glassy InGaZnO4, O atom (bonded to 2 In and 2 Ga; 3.31 Å from the defect) at an O vacancy (charge 0; the missing O was bonded to 2 In, 1 Ga and 1 Zn; nearest metals In at 2.1 Å, Zn at 2.2 Å, In at 2.3 Å, Ga at 2.4 Å and Zn at 3.3 Å) by HSE06 on r2SCAN geometries (remark: such values missed their lab check; a learned potential made the glass) → ¹⁷O C_Q -2.97 MHz